DFT results

At the DFT-LDA level, Sc₂HfN [Immm] ((001) biaxial strain, ε = -1.2%) shows an electronic DOS in a window of about ±0.2 eV centered on the Fermi energy of 0.826 states/eV per atom and an average v_F of 2.819 10⁵ m/s.
At the DFT (PBEsol) level, Ti₄NbCo₅ [P4/mmm] shows a formation energy from the elements of -0.4 eV atom⁻¹.
According to PET-OMAD-S (machine-learned potential), HfZr₃Zn₂In₂ [I4mm] has a speed of sound (shear waves, polycrystal) of 2.292 km/s and an elastic-constant Debye temperature T_D of 283.8 K.
At the r2SCAN meta-GGA level, AuCd-type NbPt shows a total EPC strength λ of 0.510 and an electron MFP at 300 K of 5.649 nm.